ωB97M-V//ωB97X-D3(BJ) run on intermediate along the In(CH3)3 + Si2Cl6 → In(SiCl3)(CH3)2 + SiCl3CH3 silylation pathway in the gas phase, singlet, whose only reacting bonds are the old Si-Si and the new Si-C (remark: not checked against measurements) finished: relative enthalpy ΔH at 298 K (isolated reactants taken as zero) = 35.9 kJ mol⁻¹
ωB97M-V/SMD//B3LYP-D4 run on transition state in the aqueous oxidation of the Ge-H bond of GeH3-H by ClO⁻, 3 further explicit waters, etchant at 1 mol/L, one-step oxidation; at this point: Ge-O forms, H-O forms, Ge-H breaks and O-Cl breaks finished: Ge-H Wiberg bond order (bond to the leaving group) = 0.62, IAO-derived charge of the germanium center = 0.41 e, IAO charge on the leaving H = 0.06 e, Wiberg index of the developing Ge···O bond = 0.16
DFT (r2SCAN) run on near-interface V_O–F defect in the m-HfO2(001)/a-SiO2 stack, within monoclinic HfO2, 1.5 Å away from interface no. 1 (remark: one site in one model; not checked against measurements) finished: F binding energy at fixed charge state q = +1 (free-atom reference, positive = bound) = 7.53 eV, F binding energy at fixed charge state q = 0 (free-atom reference, positive = bound) = 6.47 eV, F binding energy at fixed charge state q = -1 (free-atom reference, positive = bound) = 7.22 eV, binding energy (positive if bound) relative to a free F atom (Fermi level at the CBM of monoclinic HfO2) = 7.19 eV
HISS run on zinc-blende boron nitride, substitutional Zn impurity at the B site, M_tot = 1 μ_B at q = 0, M_tot = 0 μ_B at q = -1 finished: configuration-coordinate difference ΔQ between the q = 0 and q = -1 equilibrium geometries = 0.57 amu^½ Å, largest single-atom relaxation between charge states 0 and -1 = 0.05 Å
DFT (r2SCAN) run on Zn substituting for Al at the (211) twin boundary in θ-CuAl2, substituting for Al 0.7 Å from the boundary plane, one solute atom per 0.74 nm² (remark: not checked against measurements) finished: bulk-to-segregation-site energy difference for the solute, substitutional in bulk CuAl2 as reference (negative = exothermic segregation) = -0.23 eV
PBEsol on HSE06 geometries run on α-Al2O3 in R-3c, Ca on Al's site next to F on O's site, charge -1, spin 1/2, about C1 symmetry, nucleus: Al with 5 O at 1.81 to 2.04 Å, 2.72 Å from the atom with the most spin (remark: this charge is never the stable one; the isotropic part lacks core polarization) finished: isotropic hyperfine parameter a for ²⁷Al = 154 MHz, ²⁷Al dipolar hyperfine coupling b (A_∥ = a_iso + 2b) = 7.82 MHz
ωB97M-V/C-PCM//B3LYP-D4 run on aqueous-phase hydrolysis of the Sc-N linkage by water in the ScF2(H2O)-NHSc(OH)2(H2O) cluster representing ScN, hydrolysis in pure H₂O, 3 explicit waters in addition to the reactants (remark: this method missed its lab check; the change with temperature is unreliable; the metal has fewer neighbors than in many solids, so may react far more easily than its film; the metal may hold too few waters; ωB97M-V's barriers on metals are below measured ones; forms with a further bridge, which can be much lower, were left out) finished: log10(k_Eyring/s⁻¹) per bond at 80 °C in pure water = 6.8, log10(k_Eyring/s⁻¹) per bond at 160 °C in pure water = 8.1
PBEsol ΔSCF on HSE06 geometries run on polar-oriented Al0.25Ga0.75N with Si3N4 overlayers, N atom (bonded to 2 Al at 1.90 to 1.96 Å and 2 Ga at 1.92 to 1.95 Å; 2.3 Å from the defect's centre; 5.9 Å into the Al0.25Ga0.75N from the interface at the N face (000-1) of Al0.25Ga0.75N) at interstitial H (charge -1; 4.6 Å into the Al0.25Ga0.75N from the interface at the N face (000-1) of Al0.25Ga0.75N) in a stack (remark: atoms' shifts narrowly missed their lab check; one small model of the interface) finished: ΔE_B(N 1s) relative to the same atom in the defect-free system = -0.51 eV, ΔE_B^initial(N 1s) vs. the same atom without the defect = -0.49 eV, final-state (screening) contribution to the N 1s binding energy shift relative to the same atom in the defect-free structure = -0.02 eV
PBEsol on HSE06 geometries run on 3C-SiC in F-43m, Au on Si's site, 3C polytype, charge +1, spin 1, about C1 symmetry, nucleus: C with 4 Si at 1.88 to 1.89 Å, 5.48 Å from the atom with the most spin, mean of 2 alike (remark: the ground state is unsure) finished: carbon-13 contact hyperfine coupling = 6.43 MHz, axial component b of the carbon-13 hyperfine tensor (A∥ = a + 2b) = 2.06 MHz, local spin population from Voronoi analysis = 0.038 electrons
HSE06 on r2SCAN geometries run on amorphous mixed oxide of indium, gallium and zinc in the atomic proportions 3:2:1, In atom (bonded to 5 O at 2.00 to 2.24 Å), sample 6, generated by quenching, no defect introduced (remark: such values missed their lab check, which had only other elements; a learned potential made the glass) finished: ¹¹⁵In quadrupolar coupling constant C_Q = -369 MHz
G₀W₀@r2SCAN + r2SCAN+rVV10 relaxation energies run on monoclinic arsenic triselenide, substitutional Ag impurity at the As site, Wyckoff position 4e, coordinated by 3 Se at 2.42 Å on average (remark: less sure for a partly filled d or f shell; a charge may not be stable; not converged with the cell's size; not checked against measurements) finished: charge-state transition level (-1/-2) referenced to the VBM = 1.26 eV
HSE06 on r2SCAN geometries run on amorphous Ga-Zn mixed oxide with a molar Ga-to-Zn ratio of 1:5, O atom (bonded to 1 Ga and 2 Zn; 3.01 Å from the defect) at an O vacancy holding one H (charge +1; as H on metal; the missing O was bonded to 1 Ga and 3 Zn; nearest metals Zn at 1.7 Å, Zn at 2.1 Å, Zn at 2.2 Å, Ga at 3.0 Å and Zn at 3.4 Å) (remark: such values missed their lab check; a learned potential made the glass) finished: C_Q (e²qQ/h) of ¹⁷O = -4.79 MHz
HSE06 + transition-state theory with a kT/h prefactor run on regular O atom near the interface of SiO2 on Si0.5Ge0.5(001) strained to Si, 0.1 Å into the Si0.5Ge0.5 from interface 2, total charge +1, reaction: H in a bond of the channel → H on the interface's O (remark: one path at one site in one model; more than one step, with one saddle converged; not checked against measurements) finished: log10 of the ZPE-corrected forward rate constant in s⁻¹ at 125 °C = -5.6, log10 of the ZPE-corrected forward rate constant in s⁻¹ at 400 °C = 2.2, log10 of the ZPE-corrected reverse rate constant in s⁻¹ at 125 °C = -4.7, log10 of the ZPE-corrected reverse rate constant in s⁻¹ at 400 °C = 2.7
DFT (r2SCAN) run on amorphous In-Ga oxide (In:Ga = 1:5), O atom (bonded to 3 Ga at 1.81 to 2.00 Å), defect-free, quenched sample 7 (remark: such values missed their lab check; a learned potential made the glass) finished: C_Q (e²qQ/h) of ¹⁷O = 5.05 MHz, asymmetry parameter η of the electric field gradient tensor = 0.26
HSE06-D3//r2SCAN+rVV10 run on MoCl5 on fluorinated monoclinic HfO2(001) with F_br at 7.6 nm⁻², adsorbed as the whole molecule, 0.95 per square nanometre (remark: not checked against measurements; one of several forms of this termination; the surface is metastable, as it has a lower form) finished: adsorption energy, negative when adsorption is favourable = -1.88 eV
HISS run on O vacancy defect near the interface of an amorphous Al2O3 film with a β-Ga2O3(-201) substrate, within non-crystalline Al2O3, 5.0 Å from interface no. 1 (remark: one site in one model; a lower structure may be missing; the same calculation in HSE06 missed its lab check) finished: (+2/0) CTL referenced to the VBM of β-Ga2O3 = 5.27 eV